Calculated properties

Calculations on tetragonal AlAsIn₄P₄ (I-4m2, tetragonal) with r²SCAN yield a harmonic mean of the directional hole effective masses of 0.199 m₀, a Voigt–Reuss–Hill shear modulus of 35.72 GPa, an E_Hill of 91.60 GPa, a c11 of 126.3 GPa and a c12 of 30.59 GPa.

Calculations on Rb2TiBrCl5 (I4mm) with PBEsol (remark: doubtful) yield a harmonic mean of the directional hole effective masses of 1.116 m₀.

Calculations on K2Na2OBr2 (I4/mmm) with PBEsol (remark: doubtful) yield a harmonic mean of the directional hole effective masses of 1.430 m₀.

Calculations on orthorhombic Cu₂SSe₂Si (Cmc2₁, orthorhombic) with PBEsol yield a harmonic mean of the directional hole effective masses of 0.618 m₀, a Voigt–Reuss–Hill shear modulus of 32.35 GPa, an E_Hill of 85.52 GPa, a VRH Poisson's ratio of 0.322 and a polycrystalline longitudinal sound velocity of 4.979 km s⁻¹.

Calculations on KLiBr2 (Cmcm) with PBEsol yield a harmonic mean of the directional hole effective masses of 1.127 m₀.

Calculations on BaSrAg2Au2Sn2Se8 (P2) with LDA yield a harmonic mean of the directional hole effective masses of 0.404 m₀.

With LDA, we obtain for Hf2SSe3 (P2/m) a harmonic mean of the directional hole effective masses of 0.250 m₀.

With r2SCAN+rVV10, we obtain for rhombohedral H₃Lu₃SeTe₂ (R32, rhombohedral) a harmonic mean of the directional hole effective masses of 0.195 m₀.

With rVV10, we obtain for TeBiCl (Cmc21) a harmonic mean of the directional hole effective masses of 0.662 m₀.

With HSE06, we obtain for β-CCuNS (R3m, rhombohedral) a harmonic mean of the directional hole effective masses of 0.685 m₀.

Calculations on Sn2Mo2S5Se3 (Cm) with LDA (remark: doubtful: the gap is so narrow that the bands may be inverted) yield a harmonic mean of the directional hole effective masses of 1.227 m₀.

Calculations on an isolated sheet of trigonal ordered GaTe₀.₅S₀.₅ (P-3m1, trigonal) (layer count 4) with r2SCAN+D3(BJ) yield a harmonic mean of the directional hole effective masses of 0.197 m₀.

With r²SCAN, we obtain for orthorhombic AgAlSSe (I2₁2₁2₁, orthorhombic) a harmonic mean of the directional hole effective masses of 1.043 m₀.

With r²SCAN, we obtain for triclinic Mg₂Pb₄SSn₂Te₇ (P1, triclinic) a harmonic mean of the directional hole effective masses of 0.195 m₀ and an E_mix (ref. Pb₂SnMgTe₄ and Pb₂SnMgS₄, both C2/m) of 9.475 meV atom⁻¹.

With PBEsol, we obtain for InGaAl4N2P4 (Cm) a harmonic mean of the directional hole effective masses of 0.533 m₀, a Voigt–Reuss–Hill shear modulus of 52.59 GPa, an E_Hill of 134.8 GPa, a maximum zone-centre phonon frequency ω_max of the modelled cell of 703.0 1/cm, an E_mix (ref. InAl₂NP₂ and GaAl₂NP₂, both Imm2) of -0.003 meV atom⁻¹ and a VRH Poisson's ratio of 0.281.

With HSE06, we obtain for CuNbO3 (P-1) (remark: doubtful) a harmonic mean of the directional hole effective masses of 1.506 m₀.

With vdW-DF-cx, we obtain for tetragonal ClFeO₄W (P4/nmm, tetragonal) (remark: not the ground state; doubtful) a harmonic mean of the directional hole effective masses of 2.508 m₀.

Calculations on HfZr3Se8 (P1) with PBEsol yield a harmonic mean of the directional hole effective masses of 0.261 m₀ and an E_mix (ref. ZrSe₂ and HfSe₂, both Pca21) of -0.058 meV atom⁻¹.

With r²SCAN, we obtain for monoclinic BaBiCuSe₃ (P2₁/m, monoclinic) (remark: doubtful) a harmonic mean of the directional hole effective masses of 1.381 m₀.

Calculations on an isolated sheet of monoclinic Br₆GeMn₂ (C2/m, monoclinic) (layer count 2) with HSE06 yield a harmonic mean of the directional hole effective masses of 1.090 m₀ and a largest on-site spin moment of 4.658 μ_B.

With optB88-vdW, we obtain for triclinic Bi₃In₃Se₄Te₂ (P1, triclinic) (remark: doubtful: the gap is so narrow that the bands may be inverted) a harmonic mean of the directional hole effective masses of 0.151 m₀.

With r²SCAN, we obtain for Mg2SnGe2O8 (C2/m) (remark: doubtful) a harmonic mean of the directional hole effective masses of 2.902 m₀.

With r2SCAN+D3(BJ), we obtain for orthorhombic N₂NbOY (Pmc2₁, orthorhombic) a harmonic mean of the directional hole effective masses of 0.922 m₀.

With r²SCAN, we obtain for monoclinic In₂O₇V₂ (C2/m, monoclinic) a harmonic mean of the directional hole effective masses of 1.327 m₀, a Voigt–Reuss–Hill shear modulus of 49.62 GPa, an E_Hill of 134.1 GPa, a largest on-site spin moment of 0.836 μ_B, a VRH Poisson's ratio of 0.351 and a polycrystalline longitudinal sound velocity of 6.553 km s⁻¹.

With WC, we obtain for monoclinic AlCa₂GaLa₂S₈ (Pm, monoclinic) a harmonic mean of the directional hole effective masses of 0.607 m₀.

With r2SCAN+rVV10, we obtain for hexagonal Br₆CsMn₂Rb (P-6m2, hexagonal) (remark: not the ground state; doubtful) a harmonic mean of the directional hole effective masses of 1.066 m₀.

With r²SCAN, we obtain for triclinic Cu₂SiTe₄Zn (P1, triclinic) a harmonic mean of the directional hole effective masses of 0.214 m₀.

Calculations on LaBiIn2O6 (Pmn21) with revTPSS (remark: doubtful) yield a harmonic mean of the directional hole effective masses of 4.580 m₀.

With rev-vdW-DF2, we obtain for monoclinic OSSb₂Se (C2/m, monoclinic) (remark: doubtful) a harmonic mean of the directional hole effective masses of 0.477 m₀.

Calculations on Pb2SSe (Fmmm) with r²SCAN (remark: doubtful) yield a harmonic mean of the directional hole effective masses of 0.141 m₀.

With r²SCAN, we obtain for rhombohedral ordered Hg₀.₂Zn₀.₈Te (R3m, rhombohedral) a harmonic mean of the directional hole effective masses of 0.236 m₀.

With r²SCAN, we obtain for Ga2BiSbO8 (Cmmm) a harmonic mean of the directional hole effective masses of 1.399 m₀.